Calculated properties

Crystal; Space group; Theory; Remark; E_f [eV atom⁻¹]
HfO8Ti2W; No. 3; revPBE; doubtful: it includes the strain energy of another functional's geometry; -2.65
Br2Cl4Cs2PbSn; No. 139; DFT (PBEsol); -; -1.48